Simulation summary

[r2SCAN meta-GGA] U2O5 [C2/c]: mass density = 8.23 g cm⁻³, energy above the convex hull of competing phases = -20 meV atom⁻¹, atomisation energy per atom = 7.12 eV/atom [observed: U2O5 (orthorhombic, Pnma): density = 8.35 g/cm³ (single crystal, X-ray density, X-ray diffraction)]
[HSE06 hybrid DFT] α-OsP₄: calculated smallest valence-to-conduction band separation at the same k-point = 1.72 eV, calculated band-gap energy (incl. SOC) = 1.25 eV [observed: band gap = 0.4 eV (r, CdP4 type, powder, 300 to 500 K, thermal gap, twice the resistivity activation energy, resistivity vs temperature); OsP4 (h, triclinic, P-1): band gap = 0.6 eV (powder, 450 to 500 K, thermal gap, twice the resistivity activation energy, resistivity vs temperature)]